Q: What does r2SCAN+rVV10 give for Cu1 F4 K2 (Cmce, orthorhombic)?
A: The density ρ is 3.42 g/cm3, the energy above the lowest-energy combination of other phases is -4 meV/atom and the cohesive energy is 3.95 eV per atom.
In experiments on Cu1 F4 K2 (phase not stated), the density is 3.29 g/cm³.

Q: What does r2SCAN give for Hf1 Na2 O3 (C2/m, monoclinic)?
A: The density ρ is 6.17 g/cm3, the energy above the lowest-energy combination of other phases is -100 meV/atom and the cohesive energy is 5.69 eV per atom.

Q: What does r2SCAN give for SnBr2 (C2/c)?
A: The density ρ is 3.65 g/cm3 and the cohesive energy is 2.78 eV per atom.
When SnBr2 (Pnma) is measured, the density is 4.923 g/cm³ and the cohesive energy is 2.71 eV per atom (heats of formation).

Task: estimate the r2SCAN result for La3 Sb5 Zr1 (P6₃/mcm, hexagonal).
Answer: density ρ 7.13 g/cm3, energy above the lowest-energy combination of other phases 3 meV/atom, cohesive energy 4.59 eV per atom and electronic DOS g(E_F) 0.37 per eV per atom

Q: What does r2SCAN give for Al3 Au2 Mg3 Pt1 (P6̄2m, hexagonal)?
A: The density ρ is 7.82 g/cm3, the cohesive energy is 3.81 eV per atom and the electronic DOS g(E_F) is 0.40 per eV per atom.

Q: What does r2SCAN give for Li1 Mo3 Se3 (Pmna, orthorhombic)?
A: The density ρ is 5.72 g/cm3, the energy above the lowest-energy combination of other phases is 8 meV/atom and the cohesive energy is 4.45 eV per atom.

Task: estimate the r2SCAN result for Cu4 In1 Lu1 (F4̄3m, cubic).
Answer: density ρ 10.07 g/cm3, energy above the lowest-energy combination of other phases -60 meV/atom, cohesive energy 4.03 eV per atom and electronic DOS g(E_F) 0.09 per eV per atom

Q: What does PBE give for Sm3 Tl5 (Cmcm, orthorhombic)?
A: The density ρ is 10.80 g/cm3, the energy above the lowest-energy combination of other phases is -24 meV/atom and the electronic DOS g(E_F) is 0.58 per eV per atom.